First-principles data

r2SCAN meta-GGA gives an O atom (bonded to 2 In and 1 Ga; 2.87 Å from the defect) at an O vacancy holding one H (charge -1; as H on metal; the missing O was bonded to 1 In and 2 Ga; nearest metals Ga at 1.6 Å, In at 2.1 Å, Ga at 2.5 Å, Zn at 3.4 Å and In at 3.5 Å) in low-density a-InGaZnO4 (ρ = 5.53 g/cm³) (remark: such values missed their lab check; a learned potential made the glass; metals trap two of the electrons, and in HSE06 such forms are almost never as stable as charge +1; includes a lasting rearrangement of the glass) a ¹⁷O NMR quadrupolar coupling parameter C_Q of 4.92 MHz and an electric-field-gradient (EFG) asymmetry η of 0.34.